Computed values

Nd2Cu2O5 [Pbam] / r2SCAN / mean spins with what they induce (Cu): 0.70 μB
NbV6Sn6 [P6/mmm] / r2SCAN / mean spins with what they induce (V): 0.81 μB
Rb3IrF7 [Cm] / r2SCAN / mean spins with what they induce (Ir): 1 μB
VZn3 [R-3m] / r2SCAN / mean spins with what they induce (V): 1.51 μB
CuMgRhO4 [Imma] / r2SCAN / mean spins with what they induce (Cu): 0.77 μB / mean spins with what they induce (Rh): 0.77 μB
La2CrVS6 [P21/c] / r2SCAN / mean spins with what they induce (Cr): 3 μB / mean spins with what they induce (V): 2 μB
Ba4SrIn2 [R-3m] / r2SCAN / mean spins with what they induce (Sr): 0.18 μB / mean spins with what they induce (In): 0.10 μB
V3Cr2Al [P4/mmm] / r2SCAN (remark: With all its spins parallel, the crystal lies 26 meV per spin above this order in r2SCAN, which is far less than in the model. So its spins don't follow the model, and none of these values can be relied on) / mean spins with what they induce (Cr): 1.56 μB
FeV2O6 [C2/m] / r2SCAN+U / mean spins with what they induce (Fe): 4 μB
MoPt6Al [P4/mmm] / r2SCAN / mean spins with what they induce (Mo): 1.21 μB
RbBa2OsO5 [Immm] / r2SCAN / mean spins with what they induce (Os): 2.64 μB
CeCu6O8Br [Fm-3m] / r2SCAN / mean spins with what they induce (Cu): 0.65 μB
AuZrF6 [P-1] / r2SCAN+rVV10 / mean spins with what they induce (Au): 1 μB
GdCrCl6 [C2] / r2SCAN+U+rVV10 / mean spins with what they induce (Gd): 7 μB / mean spins with what they induce (Cr): 3 μB
AgIrF5 [C2/c] / r2SCAN / mean spins with what they induce (Ir): 1 μB
BaAg2RuF8 [P2/m] / r2SCAN / mean spins with what they induce (Ru): 2 μB